{"compound": "tetragonal ZrCrAu₈", "space_group": "P4/m", "system": "on the lattice of ZrTiAu8", "method": "DFT (PBEsol)", "remark": "without LO-TO splitting", "top zone-centre optical mode [cm⁻¹]": 186}
{"compound": "HfSe", "space_group": "P-6m2", "method": "MS-PBEl", "density of states within about 0.2 eV of the Fermi energy [states/eV per atom]": 0.070}
{"compound": "Mg2GaPN4", "space_group": "Pmn21", "system": "+1.6% biaxial strain in the (001) plane", "method": "r²SCAN+D3(BJ)", "atomic volume [Å3/atom]": 11}
{"compound": "Au2RuBr6", "space_group": "R-3", "method": "TM", "total magnetic moment per atom [Bohr magnetons per atom]": 0.2}
{"compound": "tetragonal SnSi₂Ge₃", "space_group": "I-4m2", "system": "-1% uniaxial strain along [001]", "method": "WC", "atomic volume [Å3/atom]": 23}
{"compound": "monoclinic InGaV₂O₈", "space_group": "C2/m", "method": "DFT (PBEsol)", "computed band gap [eV]": 3.1}
{"compound": "hexagonal LiCaP", "space_group": "P-6m2", "system": "on the lattice of LiSrP", "method": "HSE06 hybrid DFT", "computed band gap [eV]": 1.0}
{"compound": "tetragonal Si₇C", "space_group": "I-42m", "system": "at 5 GPa", "method": "DFT-LDA", "computed Eg (direct) [eV]": 0.236}
{"compound": "tetragonal LaPt₃Ga₄", "space_group": "P4/mmm", "method": "N12", "computed band gap [eV]": 0.0}
{"compound": "cubic zinc sulphide", "system": "-1% uniaxial strain along [001]", "method": "HSE06 hybrid DFT", "computed Eg (direct) [eV]": 3.212, "measured": "unstrained ZnS (zincblende, F-43m): band gap 3.66 eV (300 K, direct)"}
{"compound": "YLu3Co4C4", "space_group": "I-42m", "method": "MACE-MPA-0 (machine-learned potential)", "Voigt–Reuss–Hill shear modulus [GPa]": 54.00, "VRH Young's modulus [GPa]": 145.2, "highest zone-center phonon frequency of the computed cell [cm⁻¹]": 938.5, "E_mix (ref. YCoC and LuCoC, both P42/mmc) [meV per atom]": 1.826, "ν (Hill average)": 0.345, "longitudinal sound velocity vl (polycrystalline) [km/s]": 5.145}
{"compound": "CaZnOTe", "space_group": "P63mc", "method": "DFT (PBEsol)", "Debye temperature (elastic) [K]": 279.4}
{"compound": "trigonal Pb₂SnSe₂Te", "space_group": "P3m1", "method": "MACE-MPA-0 (machine-learned potential)", "minimum optical phonon frequency ω_min at the Γ point (imaginary modes negative) [cm⁻¹]": 39.85}
{"compound": "triclinic Cs₃CuF₆", "space_group": "P-1", "system": "at 2 GPa", "method": "DFT (PBEsol)", "total magnetic moment per atom [Bohr magnetons per atom]": 0.2}
{"compound": "rhombohedral Ga₂Al₅P₄As₃", "space_group": "R3m", "method": "DFT-LDA", "average electron effective mass [m_e]": 0.35}
{"compound": "trigonal Ga₂Al₄P₅As", "space_group": "P3m1", "method": "SevenNet-0 (machine-learned potential)", "formation energy per atom [eV per atom]": -0.6}
{"compound": "Mg2Hg2Se3Te", "space_group": "R3m", "system": "+2% biaxial strain in the (11-20) plane", "method": "r²SCANh", "computed Eg (direct) [eV]": 0.740, "strain energy per atom [meV per atom]": 5.480, "average of the two in-plane principal stresses (tension taken as positive) [GPa]": 1.497}
{"compound": "orthorhombic MgCdZn₂O₄", "space_group": "Cmmm", "method": "vdW-DF2", "computed Eg (direct) [eV]": 0.756}
{"compound": "orthorhombic TiTa₃Si₂", "space_group": "Fmm2", "system": "+1.5% biaxial strain in the (001) plane, other dimensions held", "method": "HSE06 hybrid DFT", "computed band gap [eV]": 0.0}
{"compound": "rhombohedral Mo₃Co₃Al₂", "space_group": "R32", "system": "at 4 GPa", "method": "EAM (force field)", "remark": "without LO-TO splitting", "top zone-centre optical mode [cm⁻¹]": 326}
{"compound": "orthorhombic Mn₂Co₃Al", "space_group": "Cmmm", "method": "HSE06 hybrid DFT", "density of states within about 0.2 eV of the Fermi energy [states/eV per atom]": 0.446, "spin polarization near the Fermi level [%]": -39.32, "maximum atom-resolved spin moment [Bohr magnetons]": 3.929}
{"compound": "monoclinic Ca₂Sn₃Al", "space_group": "Cm", "method": "MACE-MPA-0 (machine-learned potential)", "atomic volume [Å3/atom]": 27}
{"compound": "hexagonal Y₃PtZn₃Si₂", "space_group": "P-62m", "method": "PET-OMat-S (machine-learned potential)", "minimum optical phonon frequency ω_min at the Γ point (imaginary modes negative) [cm⁻¹]": 100.7}
{"compound": "rhombohedral Sb₂S₂Se", "space_group": "R-3m", "system": "at 1 GPa", "method": "HSE06+D3", "lattice parameter a [Å]": 3.896, "cell length c [Å]": 27.96, "D_calc [g/cc]": 5.240, "average nearest-neighbor distance ⟨dNN⟩ [Å]": 2.705, "min. S–1NN distance [Å]": 2.645, "first-shell S bond distance (max.) [Å]": 2.645}